First-principles data

Compound & Case & Theory & Remark & Result \\
\hline
cubic TiSrO3 & scandium substitutional on strontium (Sc_Sr) & DD-RSH-CAM & less sure for a partly filled d or f shell; this method missed its lab check & transition level above valence band (+1/0) 3.88 eV; transition level below conduction band (+1/0) 0.39 eV \\
P substituting for O in free-standing monolayer BiOCl & - & r2SCAN+rVV10 + spin-orbit coupling & such values missed their lab check & transition level above valence band (+2/+1) 1.59 eV; transition level below conduction band (+2/+1) 1.25 eV; transition level relative to the vacuum level (+2/+1) -6.14 eV; transition level above valence band (-1/-2) 3.31 eV; transition level below conduction band (-1/-2) -0.47 eV; transition level relative to the vacuum level (-1/-2) -4.42 eV \\
zircon (ZrSiO4) & aluminum–fluorine defect pair (Al_Si–F_O), lowest formation energy configuration for each q & DD-r2SCAN & not checked against measurements & transition level above valence band (0/-1) 6.86 eV; pressure coefficient of the transition level's height above the valence band (0/-1) 32 meV/GPa; pressure coefficient of the transition level's depth below the conduction band (0/-1) -5 meV/GPa \\
wurtzite CdS & gadolinium substitutional on cadmium (Gd_Cd) & DD-RSH-CAM + a hydrogenic model with r2SCAN's band mass & this method missed its lab check; 4f levels left out & transition level above valence band (+1/0) 2.78 eV; transition level below conduction band (+1/0) 0.03 eV \\